{"formula": "A15 V₃Au", "case": "+1.6% (110) biaxial strain, out-of-plane dimension fixed", "xc": "PBEsol", "lowest zone-center optical phonon frequency (negative if imaginary) [cm⁻¹]": 78.55}
{"formula": "cubic Laves phase ZrCr₂", "xc": "PBEsol", "lowest zone-center optical phonon frequency (negative if imaginary) [cm⁻¹]": 189.5}
{"formula": "LaRh2Si2C", "sg": "I4/mmm", "xc": "PBEsol", "lowest zone-center optical phonon frequency (negative if imaginary) [cm⁻¹]": 99.44}
{"formula": "TaCr₇", "sg": "I4/mmm", "xc": "HSE06", "lowest zone-center optical phonon frequency (negative if imaginary) [cm⁻¹]": 150.3}
{"formula": "Mg₃STe₂", "sg": "P-3m1", "case": "+2% (10-10) biaxial strain, out-of-plane dimension fixed", "xc": "PBEsol", "lowest zone-center optical phonon frequency (negative if imaginary) [cm⁻¹]": 59.15}
{"formula": "BaC2", "sg": "C2/m", "xc": "r²SCAN+D3(BJ)-ATM", "lowest zone-center optical phonon frequency (negative if imaginary) [cm⁻¹]": 42.69, "mean clamped-ion dielectric constant": 3.388, "static refractive index n(0) averaged over directions": 1.841}
{"formula": "CoPtNi", "sg": "Imm2", "xc": "EAM (force field)", "lowest zone-center optical phonon frequency (negative if imaginary) [cm⁻¹]": 122.2}
{"formula": "cinnabar mercuric telluride", "case": "[11-20], [0001] shear strain component = +3.6%", "xc": "r2SCAN", "lowest zone-center optical phonon frequency (negative if imaginary) [cm⁻¹]": 20.65}
{"formula": "ZnInCd3", "sg": "Cm", "xc": "PBEsol", "lowest zone-center optical phonon frequency (negative if imaginary) [cm⁻¹]": 51.62}
{"formula": "niobium monotelluride", "sg": "P6₃/mmc", "xc": "PET-MAD-S 1.6 (machine-learned potential)", "lowest zone-center optical phonon frequency (negative if imaginary) [cm⁻¹]": 136.8}
{"formula": "Al4SbP3", "sg": "P21", "xc": "PBEsol", "lowest zone-center optical phonon frequency (negative if imaginary) [cm⁻¹]": 74.06}
{"formula": "orthorhombic palladium monosilicide", "case": "-3% (001) biaxial strain, out-of-plane dimension fixed", "xc": "r2SCAN", "lowest zone-center optical phonon frequency (negative if imaginary) [cm⁻¹]": 106.0}
{"formula": "B₄AlSb₃As₂", "sg": "Imm2", "case": "uniaxially strained by +2.25% along [001]", "xc": "r2SCAN", "lowest zone-center optical phonon frequency (negative if imaginary) [cm⁻¹]": 61.39}
{"formula": "Cu₂NiO₂", "sg": "R-3m", "xc": "r2SCAN", "remark": "doubtful", "lowest zone-center optical phonon frequency (negative if imaginary) [cm⁻¹]": 104.3}
{"formula": "Au₃In", "sg": "Pmmn", "case": "at 9 gigapascals", "xc": "r2SCAN", "lowest zone-center optical phonon frequency (negative if imaginary) [cm⁻¹]": 51.54}
{"formula": "BeCd4S4Se", "sg": "R3m", "xc": "MACE-MPA-0 (machine-learned potential)", "lowest zone-center optical phonon frequency (negative if imaginary) [cm⁻¹]": 21.51}